gas-phase dissociation MoOCl(OtBu)⁺ → MoO(OtBu) + Cl⁺ by ωB97M-V//ωB97X-D3(BJ) (remark: not checked against measurements) → fragmentation energy at 0 K 9.37 eV
bond cleavage in isolated HfI⁻ to give Hf + I⁻ by ωB97M-V//ωB97X-D3(BJ) (remark: not checked against measurements; an atom's spin-orbit lowering may be too small) → fragmentation energy at 0 K 1.22 eV
gas-phase dissociation HfCp2⁻ → HfCp + Cp⁻ by ωB97M-V//ωB97X-D3(BJ) (remark: not checked against measurements; more diffuse functions might bind the anion more) → fragmentation energy at 0 K 2.82 eV
gas-phase cleavage of Si$_5$H$_{12}$⁺ into Si(SiH$_3$)$_3$ and SiH$_3$ with charge retention on SiH$_3$ by ωB97M-V//ωB97X-D3(BJ) (remark: not checked against measurements) → fragmentation energy at 0 K 2.34 eV
O loss from SbO$_2$Br⁺ to give SbOBr⁺ in the gas phase by ωB97M-V//ωB97X-D3(BJ) (remark: not checked against measurements; unsure, as CCSD(T) disagrees) → fragmentation energy at 0 K 1.17 eV
gas-phase dissociation ZnEt(OtBu)⁻ → Zn(OtBu)⁻ + C2H5 by ωB97M-V//ωB97X-D3(BJ) (remark: not checked against measurements; the ion is at best metastable) → fragmentation energy at 0 K 1.13 eV
gas-phase dissociation BCl2(OSiMe3)⁺ → BCl2 + OSiMe3⁺ (rearranged) by ωB97M-V//ωB97X-D3(BJ) (remark: not checked against measurements) → fragmentation energy at 0 K 2.79 eV
gas-phase dissociation Ni(CO)2(py)⁻ → Ni(CO)2⁻ + pyridine, py: pyridine by ωB97M-V//ωB97X-D3(BJ) (remark: not checked against measurements; the double hybrid and the other functionals disagree) → fragmentation energy at 0 K 1.06 eV
the gas-phase dissociation AsMe2Ph⁺ → AsMePh + CH3⁺ by ωB97M-V//ωB97X-D3(BJ) (remark: not checked against measurements) → fragmentation energy at 0 K 4.69 eV
anion dissociation (SiH$_2$I$_2$⁻ → SiH$_2$I + I⁻, gas phase) by ωB97M-V//ωB97X-D3(BJ) (remark: not checked against measurements) → fragmentation energy at 0 K 1.24 eV
gas-phase dissociation SiF4(NMe3)⁻ (in loosely held pieces) → SiF3(NMe3)⁻ (as loosely held pieces) + F by ωB97M-V//ωB97X-D3(BJ) (remark: not checked against measurements; the ion is at best metastable; a dipole-bound anion wouldn't show in this basis) → fragmentation energy at 0 K 3.96 eV
the gas-phase dissociation GaHEt⁺ → GaEt + H⁺ by ωB97M-V//ωB97X-D3(BJ) (remark: not checked against measurements) → fragmentation energy at 0 K 8.78 eV
gas-phase dissociation PH(SiH3)⁺ (rearranged) → PH⁺ + SiH3 by ωB97M-V//ωB97X-D3(BJ) (remark: not checked against measurements) → fragmentation energy at 0 K 5.21 eV
the gas-phase dissociation BCl3(NHMe2)⁺ (in loosely held pieces) → BCl3 + HNMe2⁺ by ωB97M-V//ωB97X-D3(BJ) (remark: not checked against measurements) → fragmentation energy at 0 K 0.35 eV
unimolecular decomposition BFCl$_2$⁻ → Cl + BFCl⁻ in vacuum by ωB97M-V//ωB97X-D3(BJ) (remark: not checked against measurements) → fragmentation energy at 0 K 3.87 eV
gas-phase cleavage of IrCl(PF$_3$)⁺ into IrCl and PF$_3$ with charge retention on PF$_3$ by ωB97M-V//ωB97X-D3(BJ) (remark: not checked against measurements) → fragmentation energy at 0 K 4.81 eV
the gas-phase dissociation TiCp2Me2⁻ → TiCpMe2 + Cp⁻ by ωB97M-V//ωB97X-D3(BJ) (remark: not checked against measurements) → fragmentation energy at 0 K 2.15 eV
the gas-phase dissociation SnMeBr2⁺ → SnBr2⁺ + CH3 by ωB97M-V//ωB97X-D3(BJ) (remark: not checked against measurements) → fragmentation energy at 0 K 2.94 eV
gas-phase dissociation MoF5(NHMe)⁺ → MoF4(NHMe) + F⁺ by ωB97M-V//ωB97X-D3(BJ) (remark: not checked against measurements; the ion is at best metastable) → fragmentation energy at 0 K 10.83 eV
gas-phase dissociation V(NEtMe)⁺ (rearranged) → V⁺ + NEtMe by ωB97M-V//ωB97X-D3(BJ) (remark: not checked against measurements; unsure, as CCSD(T) disagrees) → fragmentation energy at 0 K 3.61 eV
unimolecular decomposition SiCl$_3$(NH$_2$)⁻ → Cl + SiCl$_2$(NH$_2$)⁻ in vacuum by ωB97M-V//ωB97X-D3(BJ) (remark: not checked against measurements) → fragmentation energy at 0 K 2.79 eV
the gas-phase dissociation CuCl2⁺ (rearranged) → CuCl⁺ + Cl by ωB97M-V//ωB97X-D3(BJ) (remark: not checked against measurements; the double hybrid and the other functionals disagree) → fragmentation energy at 0 K 2.13 eV
the gas-phase dissociation NbO2(OH)⁺ → NbO2 + OH⁺ by ωB97M-V//ωB97X-D3(BJ) (remark: not checked against measurements) → fragmentation energy at 0 K 7.88 eV
gas-phase dissociation Si(NEt2)(OMe)2⁺ → Si(OMe)2 + NEt2⁺ (rearranged) by ωB97M-V//ωB97X-D3(BJ) (remark: not checked against measurements) → fragmentation energy at 0 K 1.43 eV